DFT results

When the Ni_{Ge} defect in rutile germanium(IV) oxide in P4_2/mnm is calculated with DFT (r2SCAN), the QTAIM charge of the Ni atom with the defect in the 0 charge state is 1.64 e, the QTAIM charge of the Ni atom with the defect in the -1 charge state is 1.55 e and the QTAIM charge of the Ni atom with the defect in the -2 charge state is 1.36 e.
When the Ni_{Sn} defect in ordered inverse spinel dizinc stannate in P4_122 is calculated with DFT (r2SCAN), the QTAIM charge of the Ni atom with the defect in the 0 charge state is 1.55 e, the QTAIM charge of the Ni atom with the defect in the -1 charge state is 1.44 e and the QTAIM charge of the Ni atom with the defect in the -2 charge state is 1.28 e.
We ran r²SCAN+rVV10 on a top Ni atom (originally bonded to 5 O) carrying 2 Cl and 2 NH3 (the surface has 2 H on its O atoms) on clean NiO(100) slab (surface area of 1.38 nm² per cell) and found that its Bader atomic charge of Ni is 1.13 e, its total Bader charge of the ligands is -1.17 e, its outward atomic displacement of Ni is 2.10 Å, its shortest nickel–surface bond length is 1.99 Å and its remaining surface coordination of the Ni atom, ligands excluded is 1.